DFT results

At the r2SCAN+rVV10 level, the TaB (010)/Mg (0001) interface shows a work of separation of 3.11 J/m², a shortest distance across of 2.77 Å and a contact potential of 0.521 eV.
According to r2SCAN+rVV10, the Li2Se (110)/Cu2CdGeTe4 (001) interface has a work of separation of 0.486 J/m², a shortest distance across of 2.40 Å and an interface dipole of -0.648 eV.
At the r2SCAN+rVV10 level, the SrMg2As2 (0001)/Tm2O2S (0001) interface shows a work of separation of 0.756 J/m², a shortest distance across of 2.10 Å and an interface dipole of 0.300 eV.
At the r2SCAN+rVV10 level, the LaCrO3 (100)/SrSnO3 (001) interface shows a work of separation of 3.29 J/m², a shortest distance across of 1.99 Å and an interface dipole of -0.153 eV.
According to r2SCAN+rVV10, the BiPO4 (0001)/hexagonal MoTe2 (0001) interface, fit 2 has a work of separation of 0.300 J/m², a shortest distance across of 3.09 Å and an interface dipole of 0.448 eV.
According to r2SCAN+rVV10, the Cu2O (111)/Si (111) interface has a work of separation of 2.60 J/m², a shortest distance across of 1.67 Å and an interface dipole of -0.0885 eV.
According to r2SCAN+rVV10, the Nb2Se3 (10-1)/body-centered cubic W (100) interface has a work of separation of 2.32 J/m², a shortest distance across of 2.45 Å and a contact potential of 0.413 eV.
According to r2SCAN+rVV10, Ni (001)/corundum-type In2O3 (0001) (remark: this method failed a lab check: a work of adhesion's change between two substrates) has a work of separation of 1.77 J/m², a work of adhesion (at most twice the metal's surface energy) of 1.77 J/m² and a contact angle of 113 degrees.
According to r2SCAN+rVV10, the Ge (110)/Si (110) interface, fit 3 has a work of separation of 3.22 J/m², a shortest distance across of 2.39 Å and an interface dipole of 0.0893 eV.
At the r2SCAN+rVV10 level, the YPt3 (110)/NbP (101) interface shows a work of separation of 3.97 J/m², a shortest distance across of 2.20 Å and a contact potential of 0.374 eV.
According to r2SCAN+rVV10, the IrO2 (100)/BaSrTi2O6 (100) [perovskite (110)] interface (remark: this method failed a lab check: work of separation) has a work of separation of 2.66 J/m².
According to r2SCAN+rVV10, the RbCl (100)/SnS2 (0001) interface has a work of separation of 0.214 J/m², a shortest distance across of 3.55 Å and an interface dipole of -0.159 eV.
At the r2SCAN+rVV10 level, R-3m SrSn2As2(0001) on P63mc Ru7B3(0001) shows a work of separation of 3.01 J/m², a shortest distance across of 2.52 Å and a contact potential of -0.857 eV.
According to r2SCAN+rVV10, the hexagonal BN (0001)/GaPO4 (0001) interface has a work of separation of 0.620 J/m², a shortest distance across of 1.57 Å and an interface dipole of -2.09 eV.
According to r2SCAN+rVV10, the Mg3BN3 (10-12)/t-HfO2 (001) interface, fit 2 has a work of separation of 1.92 J/m², a shortest distance across of 1.97 Å and an interface dipole of -0.433 eV.
At the r2SCAN+rVV10 level, P21/m TiS3(001) on Fd-3m Ge(110), fit 2 shows a work of separation of 0.638 J/m², a shortest distance across of 2.21 Å and an interface dipole of 0.825 eV.